Calculated properties

According to PET-OMat-S (machine-learned potential), the (001) surface of EuGa in C2/m (15.7 Å film) has a surface energy of 0.51 J/m2.
At the PBEsol+D3(BJ) level, LiBeN(001) in P2₁/c (9.4-Å-thick slab) shows a calculated band gap of 1.66 eV.
According to LDA, a neutral W vacancy (site 3 of 3) in W₃MoS₂Te₆ in Pmm2 (supercell size: 24 atoms, reference: pure elements) (remark: doubtful: it includes the strain energy of another functional's geometry) has a formation energy of 2.61 eV.
According to r2SCAN, a Zn substitutional on Ga (site 3 of 4) in In₃Ga₄P₅As₂ in R3m (on 1 of 12 sublattice sites) (remark: doubtful) has a substitution energy of 0.64 eV.
According to r2SCAN, the (100) surface of CaMg2Zn9 in C2/m (8.5 Å film) has a mean distance to the nearest neighbour of 2.640 Å, a distance between the film's outermost nuclei of 7.281 Å and a shortest distance between two atoms of 2.481 Å.
At the TM level, IrCuZnGa(100) in I4̄m2 (3.8-Å-thick slab) (remark: doubtful) shows a work function of 4.30 eV.
At the LDA level, TaW₂MoAs₆ in Cm shows a density of states within about 0.4 eV of the Fermi level of 0.425 states/eV per atom.
At the optPBE-vdW level, a (010) film of Ti4Fe2As3 (about 11 Å thick ({10-10} on the underlying hexagonal axes)) shows a net magnetic moment of 0.35 μB/atom.